DFT results

Compound & Space group & System & experiment & Functional & Remark & me* [m₀] \\
\hline
Hf3ZrO8 & Amm2 & uniaxial [100] strain of -0.8% & - & optB88-vdW & - & 0.97 \\
lead fluoride & Fm-3m & - & - & vdW-DF & - & 0.64 \\
ZrSi2O6 & C2 & - & - & DFT (PBEsol) & - & 0.60 \\
MgCdTe2 & P3m1 & (0001)-plane biaxial strain: +1.5% & - & DFT (PBEsol) & - & 0.11 \\
AlGaSb2 & P-4m2 & - & - & DFT (PBEsol) & doubtful & 0.03 \\
Cs4ZnCl6 & Im-3m & - & - & TPSS & - & 0.52 \\
Sr3NAs & Pnma & in the Ca3NAs lattice & - & DFT (PBEsol) & doubtful: the gap is so narrow that the bands may be inverted & 0.40 \\
MgZn3S3Se & R3m & - & - & DFT (PBEsol) & - & 0.16 \\
GeSi3O8 & C2/m & (100)-plane biaxial strain: -1% & - & DFT (PBE) & - & 0.45 \\
CdTiP2 & R3m & - & - & DFT (PBEsol) & - & 1.16 \\
CdZn4S4Se & R3m & under +2.25% shear between [1-100] and [0001] & - & DFT (PBE) & doubtful: the differences between the cells may be largely numerical noise or rounding & 0.13 \\
Cs6CuAgO2 & P-6m2 & (0001)-plane biaxial strain: -1.5% & - & r2SCAN meta-GGA & - & 0.62 \\
AgCd2CCl & P4/mmm & - & - & r2SCAN meta-GGA & doubtful & 0.20 \\
Al4PAs3 & Cm & in the Ga4PAs3 lattice & - & DFT (PBE) & doubtful & 0.33 \\
Ca2TiSnO6 & Amm2 & - & - & DFT (PBE) & - & 1.12 \\
KLiTa2O6 & R32 & - & - & DFT (PBEsol) & - & 0.48 \\
SnSi5C6 & R3 & -0.8% biaxial strain in the (0001) plane & - & DFT (PBEsol) & - & 0.38 \\
Ga3Al5As8 & P3m1 & (11-20)-plane biaxial strain: +1.2% & - & r2SCAN meta-GGA & - & 0.13 \\
Sb2Se3 & - & sheet, +2% uniaxial strain along a shortest lattice vector & - & DFT (PBEsol) & - & 0.12 \\
tricadmium silicate & P4/nmm & - & - & DFT (PBEsol) & - & 0.24 \\
Hf3Si3N8 & P-6 & - & - & DFT (PBE) & - & 0.53 \\
Cu2InAlO4 & P-3m1 & +1.6% biaxial strain parallel to (0001), zero out-of-plane strain & - & DFT (PBE) & - & 0.54 \\
BaSrZr2O6 & Fm-3m & - & - & DFT (PBEsol) & - & 0.48 \\
K2CdF2Br2 & P4/mmm & in the K2CdF2I2 lattice & - & r²SCAN+D3(BJ) & - & 0.52 \\
pyrite-type tin dioxide & - & (111)-plane biaxial strain: +2% & unstrained SnO2 (P42/mnm): electron mass = 0.3 m_e (density-of-states) & DFT (PBE) & - & 0.09 \\
MgZnSn2O6 & R3 & 2 GPa & - & r2SCAN meta-GGA & - & 0.27 \\
Zr3TiO8 & I-42m & -1% biaxial strain in the (110) plane & - & DFT (PBEsol) & doubtful & 2.65 \\
CdH2O2 & P-3m1 & - & - & rev-vdW-DF2 & - & 0.31 \\
WSeS & P-6m2 & - & - & GFN1-xTB (tight binding) & - & 0.82 \\
BST50 & P4/mmm & (110)-plane biaxial strain: -1.5% & - & r2SCAN meta-GGA & - & 0.61 \\
Cs2Ni3P2I2 & Fmm2 & 0.5 GPa & - & DFT (PBEsol) & - & 0.77 \\
In2GaAlO6 & Cm & -3% uniaxial strain along [010] & - & DFT (PBEsol) & - & 0.22 \\